DFT results

compound; system; functional; smallest Ru-Ir spacing around the Ru solute [Å]; Bader partial charge of the Ru impurity atom [e]; ruthenium solute atomic volume from Voronoi analysis [Å3]
Ru at the fcc Ir Σ9 (221)[1-10] symmetric tilt GB; site of lowest segregation energy, one solute atom per 0.89 nm²; DFT-r2SCAN; 2.66; 0.41; 14.1